Simulation summary

| compound | case | theory | remark | result |
|---|---|---|---|---|
| decomposition of surface-bound HCOOH to surface-bound HCOO and H on Mo(110) with 1.7 coadsorbed C6H6 per nm² | 1.75 nm² surface supercell | harmonic transition-state theory on rev-vdW-DF2 | this method missed its lab check on clean surfaces' barriers | log10 of the forward rate constant in s⁻¹ (200 °C) 9.4; log10 of the forward rate constant in s⁻¹ (300 °C) 10.0; log10 of the forward rate constant in s⁻¹ (400 °C) 10.5; log10 of the backward rate constant in s⁻¹ (300 °C, per site at unit coverages) -1.4 |
| O vacancy close to the Si(001)/HfSiO4 interface | interface no. 2, lower (001) face of Si/amorphous HfSiO4, 2.9 Å from the interface into the HfSiO4, site coordinated by 3 Hf | TASK | one site in one model; shallow levels aren't counted; includes a wider rearrangement of the stack; a lower structure may be missing | stable charge with the Fermi level at the VBM of Si 2 e; stable charge with the Fermi level at the CBM of Si 0.00 e |